Simulation summary

[WC] orthorhombic LuHfZr2 (Cmmm, no. 65): mean density of states in a window of roughly ±0.2 eV centred on EF = 1.408 states/eV per atom, avg. Fermi velocity vF = 3.901 10⁵ m/s